First-principles data

formula	space group	theory	result
tetragonal Co$_3$Al$_2$Si	P4/mmm	r2SCAN meta-GGA	principal component of the electric field gradient at the aluminum site 0.35 ×10²¹ V/m²; asymmetry parameter of the electric field gradient at Al 0.00; magnitude of C$_Q$(Al) 1.22 MHz; highest Al NQR frequency 0.367 MHz; principal component of the electric field gradient at the silicon site -0.83 ×10²¹ V/m²; asymmetry parameter of the electric field gradient at Si 0.00
orthorhombic C$_4$H$_4$CuN$_4$O$_6$	Pmna	r2SCAN+rVV10	Bader partial charge averaged over Cu sites 1.19 e; Bader partial charge averaged over C sites 0.58 e; Bader partial charge averaged over O sites -0.55 e; Bader partial charge averaged over N sites -0.21 e; Bader partial charge averaged over H sites 0.16 e